Calculated properties

Task: estimate the Stillinger-Weber (force field) result for Hg₂S₂Te₃Zn₃ (R3m) (biaxially strained by +0.5% in the (10-10) plane) (remark: without LO-TO splitting).
Answer: top optical phonon 400 cm⁻¹

Q: What does r2SCAN meta-GGA give for GaAl2BSb4 (P3m1)?
A: The volume is 26.5 Å³ per atom.

Task: estimate the DFT-LDA result for F₆NbV (I4/mmm) (ε_[110] = -0.5%, uniaxial).
Answer: computed band gap 0.00 eV

Task: estimate the HISS+SOC result for Al₂As₂GaInSb₂ (Pm) (biaxially strained by +1.5% in the (010) plane).
Answer: volume 27.4 Å³ per atom

Q: What does HSE06 hybrid DFT give for AlN₆Sc₅ (P2/m)?
A: The computed smallest direct gap is 1.174 eV.

Q: What does HSE06 hybrid DFT give for CaLa₂OPt (P4/mmm)?
A: The density of states within about 0.2 eV of the Fermi level is 0.543 states/eV per atom.

Q: What does GGA-PBEsol give for C₂Sn₂Ti₃V (P3m1)?
A: The density of states within about 0.2 eV of the Fermi level is 0.589 states/eV per atom, the shear modulus (Hill average) is 99.30 GPa, the Young's modulus (Hill average) is 244.5 GPa, the elastic constant C11 is 274.4 GPa, the elastic constant C12 is 87.37 GPa and the elastic constant C13 is 89.55 GPa.

Q: What does r2SCAN meta-GGA give for Co₂Ir (P-6m2) (remark: not the ground state; doubtful; without LO-TO splitting)?
A: The top optical phonon is 279 cm⁻¹.

Task: estimate the GGA-PBEsol result for orthorhombic calcium zirconium oxide (Pnma) (remark: without LO-TO splitting).
Answer: top optical phonon 760 cm⁻¹

Q: What does GGA-PBEsol give for AgBaGa₃ (I4mm) (biaxially strained by +2.4% in the (001) plane)?
A: The lowest optical phonon at the zone centre (negative if imaginary) is 60.45 cm⁻¹.

Q: What does r2SCAN meta-GGA give for RbMgP (P4/nmm)?
A: The lattice constant a is 4.492 Å, the lattice constant c is 7.942 Å, the density is 2.917 g/cm³ and the mean distance to the nearest neighbour is 2.923 Å.

Q: What does HSE06 hybrid DFT give for Cl₆Rb₃Y (R-3) (lattice fixed to that of Rb₃YBr₆)?
A: The lowest optical phonon at the zone centre (negative if imaginary) is 36.51 cm⁻¹.